Simulation summary

compound & space group & system & theory & remark & vibrational frequency below which modes carry 50% of the phonon heat flux [THz] & phonon mean free path at 50% cumulative thermal conductivity [nm] \\
\hline
4H-SiC & P63mc & Ni on C's site, 4H polytype, quasi-cubic (k) C site, neutral, 1e20 defects/cm³, 300 K, relaxation-time approximation & r2SCAN + T-matrix and Boltzmann transport & this method missed its lab check & 2.4 & 1200 \\
C & Fd-3m & zinc in an interstitial position, BTE-RTA at 300 K, neutral defect density of 1e20 cm^-3 & PBEsol (partly with r2SCAN force constants) + T-matrix and Boltzmann transport & the same calculation in r2SCAN missed its lab check; from a small supercell, whose images affect the defect strongly & 4.7 & 750 \\
zinc-blende BN & - & yttrium incorporated on the boron sublattice, BTE-RTA at 300 K, neutral defect density of 1e20 cm^-3 & PBEsol (partly with r2SCAN force constants) + T-matrix and Boltzmann transport & the same calculation in r2SCAN missed its lab check; from a small supercell, whose images affect the defect strongly & 12 & 77 \\
α-Al2O3 & R-3c & interstitial N, charge -3, no free-carrier scattering, 1e20 defects/cm³, 300 K, relaxation-time approximation & r2SCAN + T-matrix and Boltzmann transport & this method missed its lab check on dopants that give free carriers; the defect's scattering is probably a little low & 3.8 & 74 \\
diamond-cubic Ge & - & phosphorus substitutional, q = +1, defect density 1×10²⁰ cm⁻³, RTA at 300 K, without phonon-carrier scattering & PBEsol (partly with r2SCAN force constants) + T-matrix and Boltzmann transport & the same calculation in r2SCAN missed its lab check on dopants that give free carriers; the host's gap nearly or wholly closes in this functional & 1.2 & 550 \\
wurtzite AlN & P63mc & Se on N's site, charge -1, no free-carrier scattering, 1e20 defects/cm³, 300 K, relaxation-time approximation & PBEsol (partly with r2SCAN force constants) + T-matrix and Boltzmann transport & the same calculation in r2SCAN missed its lab check on dopants that give free carriers; the defect's scattering is probably a little low & 2.8 & 350 \\
β-Si3N4 & P63/m & germanium incorporated on the silicon sublattice, BTE-RTA at 300 K, neutral defect density of 1e20 cm^-3 & HSE06 (partly with r2SCAN force constants) + T-matrix and Boltzmann transport & the same calculation in r2SCAN missed its lab check; this method makes the pure crystal's conductivity far too high & 3.4 & 370 \\
zinc-blende GaP & F-43m & boron incorporated on the gallium sublattice, BTE-RTA at 300 K, neutral defect density of 1e20 cm^-3 & PBEsol (partly with r2SCAN force constants) + T-matrix and Boltzmann transport & the same calculation in r2SCAN missed its lab check & 1.7 & 600 \\
beta-Ga2O3 & C2/m & nitrogen incorporated on the oxygen sublattice, RTA solution at 300 K, 3-coordinated O site shared by two Ga tetrahedra, net charge +1, nitrogen shifted off the lattice site, N_defect = 1×10^20 cm^-3, phonon–carrier scattering omitted & PBEsol (partly with r2SCAN force constants) + T-matrix and Boltzmann transport & the same calculation in r2SCAN missed its lab check on dopants that give free carriers; the defect's scattering is probably a little low & 2.1 & 82 \\
zinc-blende GaAs & F-43m & Cu on Ga's site, charge -2, no free-carrier scattering, 1e20 defects/cm³, 300 K, relaxation-time approximation & PBEsol (partly with r2SCAN force constants) + T-matrix and Boltzmann transport & the same calculation in r2SCAN missed its lab check on dopants that give free carriers; the defect's scattering is probably a little low; the change in the bonds probably reaches beyond the atoms calculated & 1.5 & 220 \\
zinc-blende GeSi & - & hafnium incorporated on the germanium sublattice, ordered cell, q = 0, Hf relaxed off-site, n_def = 1e20 cm⁻³, 300 K, BTE-RTA & PBEsol (partly with r2SCAN force constants) + T-matrix and Boltzmann transport & the same calculation in r2SCAN missed its lab check; from a small supercell, whose images affect the defect strongly; the real, disordered material conducts heat much less well & 1.0 & 930 \\
ZnInGaO4 & R3m & germanium incorporated on the indium sublattice, ordered structure, +1 charge state, defect concentration 1×10²⁰ cm⁻³, 300 K, RTA, electron-phonon scattering neglected & PBEsol (partly with r2SCAN force constants) + T-matrix and Boltzmann transport & the same calculation in r2SCAN missed its lab check on dopants that give free carriers; the defect's scattering is probably a little low; the real, disordered material conducts heat much less well & 1.6 & 220 \\